r²SCAN run on Pt5Cd3 (space group P4/mmm), interstitial B finished: binding energy for single-B insertion = 1.82 eV, V(host + one B atom) − V(host) = 9.1 Å3, change in the cell's net magnetic moment due to a single boron interstitial = 0.00 Bohr magnetons